Computed values

DD-RSH-CAM predicts that Au substituting for In (Au_In) in InAs has a shortest Au–As bond length, q = 0 of 2.51 angstrom, an Au dopant offset from the lattice site at q = 0 of 0.07 angstrom, a shortest Au–As bond length, q = -1 of 2.52 angstrom and an Au dopant offset from the lattice site at q = -1 of 0.00 angstrom.